Calculated properties

1. zinc-blende GaAs, (Si_As–Va_As) defect complex, charge -1, spin 1/2, about C1 symmetry, nucleus: As with 4 Ga at 2.45 to 2.49 Å, 2.49 Å from the atom with the most spin: DD-PBE0 on HSE06 geometries (remark: this charge is never the stable one) arsenic-75 quadrupolar coupling constant CQ 25.0 MHz, integrated spin magnetization in the atom's Voronoi volume 0.058 electrons